| compound | space group | system | experiment | functional | remark | result |
|---|---|---|---|---|---|---|
| alpha-PbO2-type TiO₂ (121) surface | - | - | TiO2 (rutile, P42/mnm): mean surface energy 2.2 J/m² (calorimetry) | r²SCAN | - | γ_surf 1.17 J/m2 |
| NaCa₃RuO₆ | R-3c | - | - | r²SCAN | - | largest local moment 1.55 Bohr magnetons; spontaneous magnetization 0.00 T; FM stabilisation energy against the most favourable competing order -30 meV per magnetic atom |
| PrRh₂Ge₂ | I4/mmm | - | - | r²SCAN | 4f moments left out | total magnetic moment per atom 0.00 μ_B/atom |
| SnGe₂O₆ | C2/c | interstitial F atom (Fᵢ) | - | r2SCAN, against HSE06's band edges | - | donor level below the CBM 3.60 eV; E_A − E_V 1.58 eV; trap depth of the deepest defect level, relative to the nearest band edge 1.58 eV |